DFT results

formula  system  functional  remark  common logarithm of the reaction probability per surface collision from the gas phase at 300 °C, layer blocking not included
splitting of surface-bound HCOOH into surface-bound HCOO and H on the molybdenum (110) surface already carrying 2.3 cyclopentadienyl ligands per square nanometer  slab area 1.75 × 10⁻¹⁴ cm² per cell  harmonic transition-state theory on optB88-vdW//rev-vdW-DF2  the same calculation in rev-vdW-DF2 missed its lab check on clean surfaces' barriers; any barrier to entering the layer is left out  0.0
the reaction RuO3* → RuO2* + O* on Ru(0001) precovered with 7.9 CO per nm²  1.02 nm² cell  harmonic transition-state theory on rev-vdW-DF2  this method missed its lab check on clean surfaces' barriers; any barrier to entering the layer is left out  0.0